Crystal  Symmetry  Method  Bulk modulus [GPa]
PrRuSn  Pnma, No. 62  r²SCAN  100
Sc3MgIn4  I4/mmm  r²SCAN  67
Ca3Si9B36C  R3m, No. 160  r²SCAN  168
CrMn2Co  Fm-3m, No. 225  r²SCAN  113
NaBiSeS  R3m, No. 160  r2SCAN+rVV10  44
CsThS2F  P21/m, No. 11  r2SCAN+rVV10  28
NiAuZn  P21/m  r²SCAN  150
CaCoTe2O8  Cmmm, No. 65  r2SCAN+U  135
Y2Cu2O5  C2/m, No. 12  r²SCAN  145
FePd4Au  Pmmm, No. 47  r²SCAN  178
CaLa2Sb2  P4/mbm, No. 127  r2SCAN+rVV10  54
Ta3Ru  P4/mmm  r²SCAN  241